- perovskite SrSnO3, (110) film at 0% biaxial strain, space group P-1, pseudocubic axes a ≤ b: DFT (PBEsol) (remark: the same calculation in r2SCAN+rVV10 missed its lab check; functionals give different space groups; r2SCAN+rVV10 missed a lab check of how strain shifts anatase's soft mode) ratio of the soft-mode dielectric strength to the ionic permittivity along b 0.22, fraction of the c-axis ionic permittivity due to the soft mode 0.22